Computed values

compound  space group  system  theory  remark  result  experiment
IrCu  No. 187  -  SCAN  -  computed band gap E_g 0.00 eV  -
AlTaO4  P-4m2  -  SevenNet-0 (machine-learned potential)  -  formation energy from the elements -2.72 eV per atom  -
ordered Sc₀.₅Al₀.₅N  No. 156  at 8 GPa  DFT (PBE)  -  unit cell dimension a 3.303 Å; lattice constant c 5.080 Å; volumetric mass density 3.458 g/cm³; mean nearest-neighbour distance 1.926 Å; shortest Sc–X distance (X in the first shell) 2.004 Å; first-shell Sc bond distance (max.) 2.134 Å  -
ordered GaSe₀.₅S₀.₅  -  free-standing 2D crystal, +2% biaxial strain in its plane  DFT (PBE)  -  electron affinity χ 4.27 eV  -
CoSb₂  No. 205  -  PET-OMat-S (machine-learned potential)  without LO-TO splitting  highest phonon wavenumber at q = 0 (without LO–TO splitting) 200 cm-1  -
anatase HfO₂  No. 141  -  PET-OMAD-S (machine-learned potential)  -  K_0 190 GPa  HfO2 (PbCl2 type, Pnma): bulk modulus 340 GPa
Th3Tl5  Cmcm  -0.5% biaxial strain in the (001) plane  DFT (PBEsol)  -  N(E) within ~0.4 eV of E_F 0.615 states/eV per atom; strain energy E_s 0.641 meV per atom; direction-averaged in-plane stress σ_ip (positive for tension) -0.710 GPa  -
cubic PbTiO3  Pm-3m  -  DFT (PBEsol)  -  unit cell dimension a 3.923 Å; volumetric mass density 8.333 g/cm³; mean nearest-neighbour distance 2.124 Å  a = 3.97 Å (cubic); PbTiO3 (P4mm): density 7.9 g/cm³ (single crystal)